Computed values

We ran PBE on monoclinic Ga2O3 (uniaxial strain ε = +2% along [010]) and found that its longest distance from O to its first shell of neighbours is 2.139 Å and its mean transverse strain is -0.543 %.
When TiIrO4 (space group P21/c) (-1% uniaxial strain along [001]) is calculated with PBEsol, the longest distance from O to its first shell of neighbours is 2.015 Å and the mean transverse strain is 0.388 %.
We ran PBE on monoclinic O3W (space group P21/c, No. 14) (+4.5% isotropic strain within the (001) plane) and found that its longest distance from O to its first shell of neighbours is 2.175 Å and its strain normal to the (001) plane is -4.760 %.
When orthorhombic LiMnO2 is calculated with r²SCAN, the longest distance from O to its first shell of neighbours is 2.287 Å.
When Sr3NbRu2O9 (space group Cmmm) is calculated with PBE, the longest distance from O to its first shell of neighbours is 2.012 Å.
We ran PBEsol on HfO9Sr3Ti2 (space group Cmmm, No. 65) (+2% isotropic strain within the (001) plane) and found that its longest distance from O to its first shell of neighbours is 2.086 Å and its strain normal to the (001) plane is -0.976 %.
We ran PBEsol on Sr2HfRuO6 (space group C2/m) (+1% biaxial strain in the (100) plane) and found that its longest distance from O to its first shell of neighbours is 2.064 Å and its strain normal to the (100) plane is -0.489 %.
We ran PBE on O8Ti3Zr (space group P2/m, No. 10) (+3% isotropic strain within the (100) plane) and found that its longest distance from O to its first shell of neighbours is 2.153 Å and its strain normal to the (100) plane is -3.544 %.